DFT results

formula	case	method	remark	scissile F–C bond length in the transition structure [Å]	lower limit for the imaginary reaction-coordinate frequency of the activated complex [cm⁻¹]
bare GaAs(110)	etch step COF2(g) → COF (on 1 As) + F (on 1 Ga) (COF2 breaking its C-F bond), 1.35 nm² cell	r2SCAN+rVV10	the saddle covers only a later part of the step	1.65	229